GaMn6TmGe5 [Cmm2] | r2SCAN | volumetric mass density: 7.66 g/cm^3 | energy relative to the most stable decomposition products: 38 meV/atom | density of states at the Fermi energy: 0.41 per eV per atom